Formula	Symmetry	Theory	Formation energy per atom [eV atom⁻¹]
ScLuO3	P2_1/m	r²SCAN	-3.88
ZrTiSiGe	Pmmm	PBE	-0.51